{"compound": "alumina", "space_group": "R3m", "system": "(0001)-plane biaxial strain: -1.5%", "method": "vdW-DF3-opt2", "total energy per atom referenced to zero strain [meV per atom]": 7.601, "mean biaxial stress (tension positive) [GPa]": -8.981}
{"compound": "AgAuSe4SiZn", "space_group": "I-4", "method": "PET-MAD-S 1.6+D3(BJ) (machine-learned potential)", "V/N [Å3/atom]": 23}
{"compound": "ReFe2In", "space_group": "Fm-3m", "method": "SevenNet-0 (machine-learned potential)", "wavenumber of the lowest-lying optical phonon at the Brillouin zone centre (negative if imaginary) [cm-1]": 33.46}
{"compound": "Ge2N2O", "space_group": "Imm2", "system": "(001)-plane biaxial strain: +1.6%", "method": "PBEsol", "calculated direct band gap [eV]": 2.773}
{"compound": "CaO4Rb2Sn", "space_group": "P2/m", "method": "r2SCAN+D3(BJ)", "remark": "doubtful", "hole effective mass (harmonic mean over directions) [mₑ]": 1.353}
{"compound": "HgSe6Zn5", "space_group": "C222", "method": "r2SCAN", "effective mass of electrons [mₑ]": 0.10}
{"compound": "Ga5P4Sb", "space_group": "R3m", "system": "at 4.5 GPa", "method": "r2SCAN", "V/N [Å3/atom]": 21}
{"compound": "Cd3Ge3S2Se2Te2", "space_group": "Cm", "method": "r2SCAN", "enthalpy of formation [eV atom⁻¹]": -0.3}
{"compound": "Ca2Co2AgAuGe4", "space_group": "C222", "method": "HSE06", "remark": "not the ground state", "calculated bandgap [eV]": 0.0}
{"compound": "InLa6Pb3", "space_group": "Pmm2", "method": "HISS", "remark": "doubtful: it relaxed to a cell whose proportions differ from the given one's by over 8%", "V/N [Å3/atom]": 35}
{"compound": "O4SiSn", "space_group": "Cmmm", "method": "LDA", "V/N [Å3/atom]": 10}
{"compound": "AgPd2Y", "space_group": "P4/mmm", "method": "PBEsol", "direction-averaged resistivity scaling figure of merit (ρ0λ) [10⁻¹⁶ Ω m²]": 17.38, "in-plane ρ0 × λ (⊥ c) [10⁻¹⁶ Ω m²]": 16.60, "product of resistivity and electron mean free path along the c direction [10⁻¹⁶ Ω m²]": 19.18, "Poisson's ratio from the Hill-averaged bulk and shear moduli": 0.358}
{"compound": "manganese metasilicate", "space_group": "Pmma", "method": "LDA", "remark": "not the ground state", "maximum local spin moment [Bohr magnetons]": 3.946}
{"compound": "RuPtO4", "space_group": "Cmmm", "system": "at 2 GPa", "method": "WC", "density of states N(E) averaged over approximately EF ± 0.2 eV [states/eV per atom]": 0.626}
{"compound": "PtLi2Cu4", "space_group": "I4/mmm", "method": "MACE-MPA-0 (machine-learned potential)", "enthalpy of formation [eV atom⁻¹]": -0.1}
{"compound": "Ga2SeS", "space_group": "R3m", "system": "-1% uniaxial strain along [1-100]", "method": "HSE06+D3(BJ)", "wavenumber of the lowest-lying optical phonon at the Brillouin zone centre (negative if imaginary) [cm-1]": 24.01}
{"compound": "Br4KNaTl2", "space_group": "Cmmm", "method": "PBEsol", "transverse wave speed cT in a polycrystalline solid [km s⁻¹]": 1.280, "Debye temperature (elastic) [K]": 132.7}
{"compound": "NiRh3Si8", "space_group": "Pm-3m", "method": "LDA", "remark": "doubtful: it includes the strain energy of another functional's geometry", "enthalpy of formation [eV atom⁻¹]": -0.5}
{"compound": "CaCdK2P2", "space_group": "P-4m2", "method": "r2SCAN", "effective mass of electrons [mₑ]": 0.18}
{"compound": "AsBGaN", "space_group": "P3m1", "method": "HISS", "calculated bandgap [eV]": 0.9}
{"compound": "BiYZr", "space_group": "P4/nmm", "method": "SevenNet-0 (machine-learned potential)", "single-crystal elastic constant C44 [GPa]": 19.71, "Poisson's ratio from the Hill-averaged bulk and shear moduli": 0.388}
{"compound": "Ba2InO6Ru", "space_group": "Fm-3m", "system": "(111)-plane biaxial strain: +1.5%", "method": "HSE06", "remark": "not the ground state", "maximum local spin moment [Bohr magnetons]": 1.839, "total energy per atom referenced to zero strain [meV per atom]": 5.565, "mean biaxial stress (tension positive) [GPa]": 4.254}
{"compound": "Ba2GaNbO6", "space_group": "Fm-3m", "method": "r2SCAN", "calculated bandgap [eV]": 3.7}
{"compound": "AlSnTi2", "space_group": "I-4m2", "method": "HSE06", "Debye temperature (elastic) [K]": 465.8}